DFT results

Q: What does HSE06 ΔSCF on r2SCAN+rVV10 geometries give for a C atom (bonded to 3 H and N; one of 8 alike) of intact adsorbed Zr(NMe2)4 on OH-terminated amorphous SiO2 (4.1 OH nm⁻²) (coverage 0.69 per nm²) (remark: its lab check passed, but had no case like this; one small patch, and a learned potential made the glass; the surface is metastable, as it has a lower form; at best metastable, as a reacted form is lower)?
A: The core-level C 1s binding energy (from the vacuum level of the adsorbate-free surface, calibrated to one measured line) is 290.77 eV.

Q: What does RPBE ΔSCF on r2SCAN+rVV10 geometries give for a C atom (in C2H5; bonded to 2 H and C, and to 2 Ru of the surface) of reacted RuCpEt(CO)2 (split into C7H5O2Ru (on Ru) and C2H5 (on Ru)) on Ru(0001) surface with a 1/4 ML p(2×2) oxygen adlayer in hcp hollow sites (coverage 0.99 per nm²) (remark: its lab check passed, but had no case like this; other products may be lower)?
A: The core-level C 1s binding energy (from the Fermi level, calibrated to one measured line) is 283.75 eV.